Computed values

HISS predicts that Zn_Al near the a-Al$_2$O$_3$/a-In$_3$GaZn$_2$O$_8$ interface (1.3 Å into the amorphous Al2O3 from interface 1, at a site bonded to 4 O) (remark: one site in one model; shallow levels aren't counted; includes a wider rearrangement of the stack) has a lowest-formation-energy charge state with the Fermi level at the valence band edge of amorphous In$_3$GaZn$_2$O$_8$ of 1 e and a most stable charge state when E$_F$ lies at the CBM of a-In$_3$GaZn$_2$O$_8$ of -1 e.